DFT results

NiPt3B2 (C2/m) by r²SCAN → absorption of a small sphere in water (400 to 700 nm) 17 μm²/μm³, absorption of a small sphere in water (700 to 1350 nm) 5.7 μm²/μm³
SrMg30MnO32 (P4/mmm) by r²SCAN+U → effective density of valence states at 300 K 5.9e+20 per cm³, distance to the next valence band of its spin 0.14 eV, distance to the valence top of the other spin 1.94 eV
Tl3AcU2Te6 (C2/m) by r²SCAN+rVV10 → mean Bader basin volume (Tl) 32.8 Å³, mean Bader basin volume (Ac) 27.4 Å³, mean Bader basin volume (U) 24.8 Å³, mean Bader basin volume (Te) 44.8 Å³
Ba8Ga2Ge (C2/m) by r²SCAN → nearest neighbours (Ba–Ga) 3.34 Å, nearest neighbours (Ba–Ge) 3.48 Å